DFT results

GGA-PBE predicts that Bi2O8SbTa (space group #8) ((010) biaxial strain, ε_∥ = +1.5%, ε_⊥ = 0) has an electron effective mass of 1.03 electron masses.
TPSS predicts that tetragonal BaTiO3 (space group P4mm) (+1% uniaxial strain along [001], other dimensions held) (remark: doubtful) has an electron effective mass of 0.67 electron masses. As measured, BaTiO3 (P4mm) has an electron mass of 6.5 m_e (n-type).
BLYP predicts that ordered AlAs0.75Sb0.25 (space group #8) has an electron effective mass of 0.12 electron masses.
MS2 gives ordered AlP0.375As0.625 (space group #6) (-2.4% axial strain in the [001] direction) an electron effective mass of 0.32 electron masses.
PBE+D3(BJ) gives LiO2Sb (space group #156) (at 4 GPa) (remark: doubtful) an electron effective mass of 1.09 electron masses.
GGA-PBE predicts that Ge2Pt3SiTi3 (space group #20) has an electron effective mass of 0.56 electron masses.
GGA-PBEsol gives Cd3Hf4O12Sn (space group #204) (remark: doubtful) an electron effective mass of 1.26 electron masses.
GGA-PBEsol gives ordered Zn0.75Hg0.25Se (space group #6) an electron effective mass of 0.05 electron masses.